Within r²SCAN, Ca on Mg's site in MgAl2O4 spinel in Fd-3m is found to have a d_min(Ca–O), q = +1 of 2.09 Å, a displacement of Ca from the lattice site in charge state +1 of 0.07 Å, a d_min(Ca–O), q = 0 of 2.10 Å and a displacement of Ca from the lattice site in charge state 0 of 0.01 Å.